Computed values

Crystal	Symmetry	expt.	Functional	Modulus of rigidity (G) [GPa]	Young's modulus (Y) [GPa]
Sm2Rh15	R-3m	-	DFT-PBE	87	227
V₂Be₂BaO₈	P1̄	-	r2SCAN+rVV10	53	129
LiH	Fm-3m	shear modulus = 35 GPa (polycrystal, 298 K, 7Li isotope, ultrasound), Young's modulus = 79.3 GPa (polycrystal, 298 K, 7Li isotope, Voigt average of single-crystal constants, ultrasound)	DFT-PBE	42.7	92
Al₅Os₃	P4/mmm	-	DFT-r2SCAN	132.4	329